Sr2InGe2 in P4/mbm was studied in r²SCAN, where its mean Sr Bader volume equals 20.3 Å^3, its mean In Bader volume equals 34.0 Å^3 and its mean Ge Bader volume equals 31.1 Å^3.

Within r²SCAN, Pd$_{4}$AgAl$_{5}$ in #123 is found to have a closest Pd–Al contact distance of 2.61 Å and a closest Ag–Al contact distance of 2.77 Å.